Q: What does LDA give for the (112̄0) Al₃Ga₂As₄Sb surface (R3m, No. 160) (8.3 Å film)?
A: The ionisation energy is 5.3 eV.

Q: What does HSE06@PBE give for a (110) thin film of BPC₂ (about 11 Å thick ({112} on the underlying tetragonal axes))?
A: The ionisation energy is 5.2 eV.

Q: What does HSE06 give for the (110) CuSi₂N₃ surface (Cmc2₁, No. 36) (14.2 Å film)?
A: The ionisation energy is 5.5 eV.

Q: What does r2SCAN give for the (112̄0) VSiC₂ surface (P3m1, No. 156) (7.8 Å film)?
A: The ionisation energy is 4.5 eV.